Computed values

Q: What does HSE06, as a correction to r2SCAN+U+rVV10 give for the (110) surface of MgSb2O6 in P42/mnm?
A: The ionisation energy by HSE06 is 9.32 eV and the electron affinity by HSE06 at the most stable face is 6.05 eV.

Q: What does r2SCAN+U give for Rb2VO3 in Cmcm (remark: the magnetic order is undecided)?
A: The largest atomic moment is 0.75 μB, the magnetisation is 0.11 T and the lead of parallel spins over the best other order is 0.0 meV per magnetic atom.